{"compound": "monoclinic ordered Sr0.5Ca0.5N2", "space_group": "C2", "system": "Ba replacing Sr (Ba_{Sr}), substitution level 1/4", "method": "optB88-vdW", "remark": "doubtful: it includes the strain energy of another functional's geometry", "substitution energy E_sub [eV]": 0.28}
{"compound": "infinite-layer SrCuO2", "space_group": "P4/mmm", "system": "Re substituting for Sr, 1 in 8", "method": "HSE06", "remark": "doubtful: it includes the strain energy of another functional's geometry", "substitution energy E_sub [eV]": 4.21}
{"compound": "orthorhombic Pt3AgCu8 intermetallic", "space_group": "Pmmm", "system": "Au replacing Cu (Au_{Cu}) (site 4 of 5), substitution level 1/32", "method": "r2SCAN", "substitution energy E_sub [eV]": 0.38}
{"compound": "trigonal molybdenum carbide (Mo2C)", "space_group": "P-31m", "system": "Pb replacing Mo (Pb_{Mo}), substitution level 1/18", "method": "optB86b-vdW", "remark": "doubtful: it includes the strain energy of another functional's geometry", "substitution energy E_sub [eV]": 4.21}